1. In3GaAlSb5 [Imm2], (100) surface, 9.0 Å film: vdW-DF3-opt1 VBM depth below vacuum 4.72 eV
2. PbZn2CdSSe3 [Pmm2]: r²SCAN mean atomic volume 27.0 Å3/atom
3. CuGa2AsTe2 [I-4m2]: r²SCAN hole eff. mass (directional harmonic avg.) 0.112 mₑ
4. Ge5Si5C2 [P1], P substituting for Si (site 5 of 5), 1 in 10: PBEsol electronic DOS in a window of about ±0.4 eV centered on the Fermi energy 0.234 states/eV per atom
5. PbBrI [P-62m]: AM05 C33 43.41 GPa, C44 20.37 GPa, Voigt-Reuss-Hill Poisson ratio ν_VRH 0.409
6. In6N3PAs2 [Cm], neutral indium on the arsenic site (site 2 of 2), 36-atom cell, from the pure elements: PBEsol formation energy E_f 1.57 eV
7. Sc2Mo2Cr7Co [Pm], far pair: LDA electronic DOS in a window of about ±0.4 eV centered on the Fermi energy 1.079 states/eV per atom
8. V5Mn6Al [Immm], neutral V vacancy (site 1 of 3), 24-atom cell, from the pure elements: LDA (remark: doubtful: it includes the strain energy of another functional's geometry) formation energy E_f 4.46 eV
9. Sn2F3Cl [P2_13], neutral native chlorine interstitial, 24-atom cell: LDA total magnetization of the cell 0.996 μ_B, largest single-site spin moment (m_max) 0.326 μ_B
10. MoPd5, (10-10) film, about 8 Å thick ({11-20} on the underlying hexagonal axes): SCAN+rVV10 calculated bandgap energy 0.00 eV
11. Sn2Ge2SeTe3 [R3m], gold incorporated on the germanium sublattice (next to 3 Se and 3 Te), 1 in 8: PBEsol a-axis lattice constant 4.220 angstrom, unit-cell edge length c 42.09 angstrom, average distance from the impurity site to the 6 nearest atoms 2.911 angstrom, change in cell volume per atom -1.711 %
12. uranium dibismuthide [P4/nmm]: LDA (remark: not the ground state) electronic DOS in a window of about ±0.4 eV centered on the Fermi energy 2.432 states/eV per atom, spin polarisation of the electronic states near the Fermi level 77.72 %, largest single-site spin moment (m_max) 1.849 μ_B; vs experiment: ordered moment 2.1 μB (Cu2Sb type, for U, neutron diffraction)